Calculated properties

[DFT-LDA] tetragonal Ga2Al4P3Sb3 [P-4m2] (remark: doubtful: it includes the strain energy of another functional's geometry): formation enthalpy = -0.26 eV/atom
[DFT-LDA] tetragonal In3GaAs3Sb [P4/mmm]: formation enthalpy = 0.00 eV/atom
[r2SCAN meta-GGA] Cs2IrCl4IBr [I4mm]: formation enthalpy = -1.36 eV/atom
[DFT (PBEsol)] rhombohedral B5PAs4 [R3m]: formation enthalpy = -0.10 eV/atom